Compound; System; Method; Remark; Result
the gas-phase reaction CoCp(C2H4)2 + NH3 → Co(NH2)(C2H4)2 + CpH; -; ωB97M-V; spin-contaminated; "magnitude of the transition state's imaginary frequency 1054 cm-1; N-H distance in the transition state (breaking bond) 1.513 Å; Co-C distance in the transition state (breaking bond) 3.231 Å; C-H distance in the transition state (forming bond) 1.278 Å; Co-N distance in the transition state (forming bond) 1.950 Å"
gas-phase reaction LiCp + H2O → Li(OH) + CpH; -; PBE0-D3(BJ); -; "magnitude of the transition state's imaginary frequency 436 cm-1; O-H distance in the transition state (breaking bond) 1.530 Å; Li-C distance in the transition state (breaking bond) 2.465 Å; C-H distance in the transition state (forming bond) 1.225 Å; Li-O distance in the transition state (forming bond) 1.698 Å"
gas-phase reaction Sb(NEtMe)3 + H2O → Sb(NEtMe)2(OH) + HNEtMe; -; PBE0-D3(BJ); -; "magnitude of the transition state's imaginary frequency 840 cm-1; O-H distance in the transition state (breaking bond) 1.278 Å; Sb-N distance in the transition state (breaking bond) 2.200 Å; N-H distance in the transition state (forming bond) 1.209 Å; Sb-O distance in the transition state (forming bond) 2.527 Å"
gas-phase reaction Al(N(CH3)2)Cl2 → AlHCl2 + CH3NCH2; -; PBE0-D3(BJ); -; "magnitude of the transition state's imaginary frequency 557 cm-1; C-H distance in the transition state (breaking bond) 1.775 Å; Al-N distance in the transition state (breaking bond) 1.93 Å; Al-H distance in the transition state (forming bond) 1.692 Å"
gas-phase reaction Ta(NMe2)5 + H2S → Ta(NMe2)4(SH) + HNMe2; -; PBE0-D3(BJ); -; "magnitude of the transition state's imaginary frequency 507 cm-1; S-H distance in the transition state (breaking bond) 1.500 Å; Ta-N distance in the transition state (breaking bond) 2.157 Å; N-H distance in the transition state (forming bond) 1.519 Å; Ta-S distance in the transition state (forming bond) 3.227 Å"
the gas-phase reaction Bi(NEtMe)3 → Bi(NHMe)(NEtMe)2 + C2H4; -; PBE0-D3(BJ); -; "magnitude of the transition state's imaginary frequency 1143 cm-1; C-H distance in the transition state (breaking bond) 1.681 Å; N-C distance in the transition state (breaking bond) 1.538 Å; N-H distance in the transition state (forming bond) 1.158 Å"
gas-phase reaction SnMe3(NHEt) → SnHMe3 + HN=CHMe; -; PBE0-D3(BJ); -; "magnitude of the transition state's imaginary frequency 804 cm-1; C-H distance in the transition state (breaking bond) 1.463 Å; Sn-N distance in the transition state (breaking bond) 2.424 Å; Sn-H distance in the transition state (forming bond) 1.934 Å"
gas-phase reaction Ge2H6 + H2O → GeH3(OH) + GeH4; -; PBE0-D3(BJ); -; "magnitude of the transition state's imaginary frequency 341 cm-1; O-H distance in the transition state (breaking bond) 1.052 Å; Ge-Ge distance in the transition state (breaking bond) 3.018 Å; Ge-H distance in the transition state (forming bond) 2.114 Å; Ge-O distance in the transition state (forming bond) 2.004 Å"
the gas-phase reaction Al(iPr-amd)I2 → Al(CH3)I2 + CH3CH(CH3)NC(CH3)NCHCH3; iPr-amd: N,N'-diisopropylacetamidinate; PBE0-D3(BJ); a bond opens before this saddle, over an unknown barrier; "magnitude of the transition state's imaginary frequency 436 cm-1; C-C distance in the transition state (breaking bond) 1.993 Å; Al-N distance in the transition state (breaking bond) 2.973 Å; Al-C distance in the transition state (forming bond) 2.113 Å"
gas-phase reaction Al(CH3CH(CH2)CH3)I2 → AlHI2 + CH3C(CH2)CH3; -; PBE0-D3(BJ); -; "magnitude of the transition state's imaginary frequency 647 cm-1; C-H distance in the transition state (breaking bond) 1.741 Å; Al-C distance in the transition state (breaking bond) 2.05 Å; Al-H distance in the transition state (forming bond) 1.649 Å"
gas-phase reaction SnH3Ph → SnH2 + C6H6; -; PBE0-D3(BJ); -; "magnitude of the transition state's imaginary frequency 1206 cm-1; Sn-H distance in the transition state (breaking bond) 1.732 Å; Sn-C distance in the transition state (breaking bond) 2.347 Å; C-H distance in the transition state (forming bond) 1.635 Å"
gas-phase reaction Sb(OEt)3 → SbH(OEt)2 + MeCHO; -; PBE0-D3(BJ); -; "magnitude of the transition state's imaginary frequency 502 cm-1; C-H distance in the transition state (breaking bond) 1.453 Å; Sb-O distance in the transition state (breaking bond) 2.388 Å; Sb-H distance in the transition state (forming bond) 1.881 Å"
gas-phase reaction WO2(OiPr)2 → WO2H(OiPr) + Me2CO; -; PBE0-D3(BJ); -; "magnitude of the transition state's imaginary frequency 187 cm-1; C-H distance in the transition state (breaking bond) 1.947 Å; W-O distance in the transition state (breaking bond) 2.219 Å; W-H distance in the transition state (forming bond) 1.776 Å"
gas-phase reaction ZnMe(NEt2) → ZnMe(NHEt) + C2H4; -; PBE0-D3(BJ); -; "magnitude of the transition state's imaginary frequency 1034 cm-1; C-H distance in the transition state (breaking bond) 1.700 Å; N-C distance in the transition state (breaking bond) 1.545 Å; N-H distance in the transition state (forming bond) 1.151 Å"
gas-phase reaction SiH3(NiPr2) + HF → SiH2F(NiPr2) + H2; -; PBE0-D3(BJ); -; "magnitude of the transition state's imaginary frequency 1030 cm-1; F-H distance in the transition state (breaking bond) 1.212 Å; Si-H distance in the transition state (breaking bond) 1.726 Å; H-H distance in the transition state (forming bond) 0.957 Å; Si-F distance in the transition state (forming bond) 2.019 Å"
gas-phase reaction AsMe3 + H2O → AsMe2(OH) + CH4; -; PBE0-D3(BJ); -; "magnitude of the transition state's imaginary frequency 790 cm-1; O-H distance in the transition state (breaking bond) 1.082 Å; As-C distance in the transition state (breaking bond) 2.507 Å; C-H distance in the transition state (forming bond) 1.558 Å; As-O distance in the transition state (forming bond) 2.155 Å"
gas-phase reaction Ir(hfac)(cod) + H2 → IrH(cod) + Hhfac; cod: 1,5-cyclooctadiene, hfac: hexafluoroacetylacetonato; PBE0-D3(BJ); -; "magnitude of the transition state's imaginary frequency 941 cm-1; H-H distance in the transition state (breaking bond) 1.042 Å; Ir-O distance in the transition state (breaking bond) 3.076 Å; O-H distance in the transition state (forming bond) 1.264 Å; Ir-H distance in the transition state (forming bond) 1.676 Å"
gas-phase reaction SiMe3(NHSiMe3) + H2O → SiMe3(OH) + SiMe3(NH2); -; PBE0-D3(BJ); -; "magnitude of the transition state's imaginary frequency 714 cm-1; O-H distance in the transition state (breaking bond) 1.352 Å; Si-N distance in the transition state (breaking bond) 1.898 Å; N-H distance in the transition state (forming bond) 1.155 Å; Si-O distance in the transition state (forming bond) 2.104 Å"
gas-phase reaction SiH3(NMe2) → SiH2 + HNMe2; -; PBE0-D3(BJ); -; "magnitude of the transition state's imaginary frequency 1540 cm-1; Si-H distance in the transition state (breaking bond) 1.606 Å; Si-N distance in the transition state (breaking bond) 1.879 Å; N-H distance in the transition state (forming bond) 1.404 Å"
gas-phase reaction Zr(NHtBu)(OMe)3 → Zr(NH2)(OMe)3 + Me2C=CH2; -; PBE0-D3(BJ); -; "magnitude of the transition state's imaginary frequency 842 cm-1; C-H distance in the transition state (breaking bond) 1.754 Å; N-C distance in the transition state (breaking bond) 1.575 Å; N-H distance in the transition state (forming bond) 1.123 Å"
the gas-phase reaction SiH(NMe2)3 + HF → SiF(NMe2)3 + H2; -; PBE0-D3(BJ); -; "magnitude of the transition state's imaginary frequency 852 cm-1; F-H distance in the transition state (breaking bond) 1.235 Å; Si-H distance in the transition state (breaking bond) 1.742 Å; H-H distance in the transition state (forming bond) 0.923 Å; Si-F distance in the transition state (forming bond) 2.052 Å"
the gas-phase reaction VO(OiPr)3 → VO(OH)(OiPr)2 + propene; -; PBE0-D3(BJ); -; "magnitude of the transition state's imaginary frequency 1332 cm-1; C-H distance in the transition state (breaking bond) 1.246 Å; O-C distance in the transition state (breaking bond) 2.214 Å; O-H distance in the transition state (forming bond) 1.451 Å"
the gas-phase reaction Ta(NtBu)(OtBu)3 → Ta(NtBu)(OH)(OtBu)2 + Me2C=CH2; -; PBE0-D3(BJ); -; "magnitude of the transition state's imaginary frequency 1400 cm-1; C-H distance in the transition state (breaking bond) 1.247 Å; O-C distance in the transition state (breaking bond) 2.228 Å; O-H distance in the transition state (forming bond) 1.439 Å"
gas-phase reaction Zr(CH3)2Cp2 → Zr(CH2)Cp2 + CH4; -; PBE0-D3(BJ); -; "magnitude of the transition state's imaginary frequency 1241 cm-1; C-H distance in the transition state (breaking bond) 1.657 Å; Zr-C distance in the transition state (breaking bond) 2.517 Å; C-H distance in the transition state (forming bond) 1.381 Å"